| Formula | Symmetry | Case | Method | Result |
|---|---|---|---|---|
| CdTe | - | complex formed by an I dopant on a Te site and a missing Cd atom, charge -1, atom: Cd with 3 Te at 2.81 to 2.82 Å and 1 I at 2.98 Å, 3.0 Å from the defect | r²SCAN | ground-state Bader charge of Cd 0.63 e; defect-induced change in the Bader charge on cadmium 0.03 e |
| AlOs | Pm-3m, no. 221 | Cd dopant on an Os site | r²SCAN | QTAIM atomic charge q(Cd) -0.43 e; local magnetic moment on Cd 0 Bohr magnetons; defect relaxation volume 6.1 Å³; minimum Cd-Al distance 2.73 Å; minimum Cd-Os distance 2.98 Å |